Calculated properties

[r2SCAN] an extra K atom in amorphous Sc2O3, charge +1, mean over cells (remark: a learned potential made the glass): Bader charge of K in the initial state of the migration = 0.80 e, total magnetic moment in the initial state of migration = 0.0 μB, shortest interatomic distance to K in the initial state of migration = 2.44 Å, E_strain(IS) of the amorphous host, migration = 1.04 eV
[r2SCAN] an extra K atom in amorphous Ta3N5, charge +1, mean over cells' lowest sites (remark: a learned potential made the glass): net Bader charge of K = 0.80 e, N↑ − N↓ = 0.0 μB
[r2SCAN] TiAl3 in I4/mmm, K on Ti's site: K Bader charge = 0.45 e, K magnetic moment = 0 μB, defect relaxation volume = 20.3 Å3, minimum K-Al distance = 2.82 Å